DFT results

When caesium carbonate in P2₁/c is calculated with PBE0, the calculated lowest direct bandgap is 5.52 eV.